crystal, symmetry, case, functional, "near-Fermi-level density of states (DOS, window half-width ≈ 0.2 eV) [states/eV per atom]"
MgLa6In, Cm, "(010) surface, 3.8 Å film", PBE, 1.728
gamma-TiCu, -, "(100) surface, d_slab = 10.9 Å", PW91, 0.840
C1 Ge4 Si3, Cm, "(010) surface, d_slab = 5.6 Å", SCAN, 0.117
Ge1 Ir1 Pt1 Si1, Pmn2_1, -, PW91, 0.142